According to HSE06+D3(BJ), a sheet of Sb6Se4Te5 [C2/m] (2 layers) has a calculated min. direct gap of 0.468 eV. According to HSEsol, the (100) Cd4 Hg1 Se5 surface [#119] (6.5 Å film) has a calculated min. direct gap of 1.984 eV. According to HSE06, the (100) Cd1 Ge1 S4 Tl2 surface [#121] (7.7 Å film) has a calculated min. direct gap of 2.210 eV. According to HISS, a two-dimensional crystal of Bi2 Ga2 Sb2 Te9 [#12] (2 layers) has a calculated min. direct gap of 0.735 eV. According to PBEsol, the (010) Pb3 S1 Se2 surface [#15] (12.8 Å film) has a calculated min. direct gap of 0.855 eV. According to HISS, a two-dimensional crystal of Cl4 Li1 Tl1 [#12] (2 layers) has a calculated min. direct gap of 4.034 eV. According to N12-SX, the (100) F3 K1 Li2 surface [#139] (7.5 Å film) has a calculated min. direct gap of 7.681 eV. According to HSE06, the (11-20) B1 In1 P2 surface [#156] (3.6 Å film) has a calculated min. direct gap of 1.682 eV. According to HSE06, the (001) surface of GaSb [P42/mnm] (4.3 Å film) has a calculated min. direct gap of 2.006 eV. Measurements on bulk GaSb (zincblende, F-43m) find a band gap of 0.73 eV (300 K). According to r2SCAN, the (100) Al1 Ga2 P3 surface [#5] (17.3 Å film) has a calculated min. direct gap of 1.441 eV. According to HSE06, the (100) H1 K1 Sn1 surface [#40] (9.3 Å film) has a calculated min. direct gap of 0.605 eV. According to HSE06, the (11-20) As1 I1 Sr2 surface [#166] (13.7 Å film) has a calculated min. direct gap of 1.705 eV.